Crystal & System & Functional & Remark & Lower limit of log10 r_uptake(Cu(111)) − log10 r_uptake(HfO2) at 250 °C & Upper limit of the common logarithm of the uptake rate on Cu(111) divided by that on HfO2, 250 °C \\
\hline
clean Cu(111) vs. amorphous HfO2 with 6.7 OH/nm² & initial uptake of HfI4 after the inhibitor 3-hexyne (100 Pa; a full layer wherever it stays), precursor partial pressure 10 Pa & transition-state theory on rev-vdW-DF2//r2SCAN+rVV10 (no better than guessing on published processes) & this method missed its lab check on sticking probabilities; first steps on ideal surfaces, not a film's selectivity; one patch of a glass that a learned potential made; the limits are for a further step that takes 1 s or no time; this approach missed its lab check on selectivity; uptake on Cu(111) is rough; uptake on HfO2 may be too high & -9.7 & 0.0 \\